First-principles data

Hf4BN3 [Pm-3m] / Eliashberg theory (on r2SCAN's linear response, with PBEsol's spin-orbit correction) / Sommerfeld coefficient γ (r2SCAN, SOC-corrected where applicable): 7.99 mJ/(mol K²) / anisotropic Migdal–Eliashberg critical temperature T$_{c}$ (r²SCAN, SOC-corrected where applicable): 4.9 K / total EPC strength: 0.62 / superconducting critical temperature T$_{c}$ from the isotropic Eliashberg equations: 4.3 K / r2SCAN Fermi-surface spread of the superconducting gap Δ$_{k}$, including any spin-orbit correction: 63 % / clean-limit λ$_{L}$ (r2SCAN, SOC-corrected where applicable): 44 nm
CaIrIn$_{4}$ [Pmma], (111) facet / r2SCAN / γ$_{surf}$: 0.95 J/m2
Sr3Cr2S6 [R-3c] / r2SCAN / ρ: 3.92 g/cm^3 / ΔE vs. competing phases: 57 meV per atom / cohesion energy: 4.50 eV per atom
LaIrAs [I41md] / Meep, on r2SCAN / photomask dense-line image contrast: 96.5 % / two-pitch best-focus delta of the mask: 5.8 nm
Sc$_{4}$SbS$_{2}$ [Cmcm] / r2SCAN+rVV10 / modulus of rigidity (G): 49 GPa / elastic modulus: 125 GPa
Sc2InS4 [Fd-3m] / r2SCAN / modulus of rigidity (G): 21 GPa / elastic modulus: 57 GPa
Dy$_{2}$Co$_{5}$B$_{4}$ [Fmmm], (010) facet / r2SCAN / γ$_{surf}$: 2.18 J/m2
Mg$_{3}$TeSe$_{2}$ [Cmc2$_{1}$], (100) facet / r2SCAN / γ$_{surf}$: 0.43 J/m2
BaYCuTe3 [Cmcm] / derived from AMSET without the carriers' screening of phonons (r2SCAN's bands fitted to HSE06's, with spin-orbit coupling), and from the phonons' Boltzmann equation (r2SCAN+rVV10) / maximum n-type thermoelectric figure of merit at 900 K (κ$_{L}$ scaled from 300 K): 0.62
KTaS5 [P21/c] / r2SCANh / formation energy from the elements: -0.97 eV per atom
CuCdAuSiTe$_{4}$ [I-4] / r2SCAN+rVV10 / bulk modulus K: 56 GPa
Y2CSe [R-3m], temperature: 600, bands: hse06, doping: 19 / Boltzmann transport at a constant relaxation time (r2SCAN's bands fitted to HSE06's, with spin-orbit coupling) / thermoelectric power from the band structure alone for 10¹⁹ holes/cm³ at 600 K: 258 uV/K / transport effective mass at a hole density of 10¹⁹ cm⁻³ and 600 K: 0.42 m_e / Fermi surface complexity factor at a hole concentration of 10¹⁹ cm⁻³ and 600 K: 1.2 / maximum p-type power factor at 600 K (τ = 10 fs): 13.5 μW/(cm K²) / p-type PF_max (best axis, 600 K, τ = 10 fs): 13.8 μW/(cm K²) / p-type PF_best/PF_worst at 600 K and the optimal doping for the best axis: 1.1
CuZn$_{3}$Te$_{4}$ [P-43m] / r2SCAN+rVV10 / modulus of rigidity (G): 18 GPa / elastic modulus: 48 GPa
In$_{3}$GaP$_{4}$ [I-42m] / r2SCAN / ρ: 4.60 g/cm^3 / ΔE vs. competing phases: 11 meV per atom / cohesion energy: 3.35 eV per atom
OsAsP [P2/m] / G0W0@r2SCAN (with r2SCAN's spin-orbit coupling added) / minimum vertical band gap from one-shot GW with spin-orbit coupling: 1.25 eV / computed G₀W₀+SOC gap difference E$_{g}$(direct) − E$_{g}$(fundamental): 0.23 eV
BaTa2O6 [Cmcm], temperature: 300 / HSE06 / phonon thermal conductivity in the direction of highest conductivity at 300 K from HSE06 Boltzmann transport calculations: 5.05 W/m·K / mean phonon thermal conductivity κ$_{ph}$ at 300 K for isotopically pure material (Boltzmann transport, HSE06): 2.65 W/m·K / proportion of heat-carrying phonon scattering due to 4-phonon interactions at 300 K (Peierls-Boltzmann equation, HSE06 hybrid functional): 12.5 % / thermal-conductivity-weighted median phonon mean free path at 300 K from HSE06 BTE calculations: 5.0 nm / lattice thermal conductivity along the a axis at 300 K from the Boltzmann transport equation with HSE06: 5.05 W/m·K / lattice thermal conductivity κ$_{b}$ at 300 K from HSE06 BTE calculations: 1.49 W/m·K
Pr$_{2}$O$_{2}$(CO$_{3}$) [Fmm2] / r2SCAN (remark: 4f moments left out) / net magnetization: 0.00 μB per atom
NbVO$_{5}$ [Cc] / r2SCAN / r2SCAN electronic dielectric constant: 4.76
BeAl$_{2}$SiN$_{4}$ [I-42m] / HSE06 / net magnetization: 0.00 μB per atom
ZnAs2 [P21/c] / r2SCAN+rVV10 / ρ: 5.19 g/cm^3 / ΔE vs. competing phases: -73 meV per atom / cohesion energy: 2.80 eV per atom; vs experiment: density 4.94 g/cm³ (monoclinic)
MnVSbO$_{6}$ [Pbcn] / r2SCAN+U (remark: the magnetic order is undecided) / net magnetization: 0.56 μB per atom
ErWC2 [Pnma], (001) surface / r2SCAN / γ$_{surf}$: 2.06 J/m2
CdZnSe$_{2}$ [P-4m2] / r2SCAN with independent particles and HSE06's gap, at long wavelengths / Δn(ω→0) in the IPA: 0.008 / static refractive index in the independent-particle approximation: 2.48
NiIr$_{3}$ [I4/mmm], (110) facet / r2SCAN / workfunction: 4.94 eV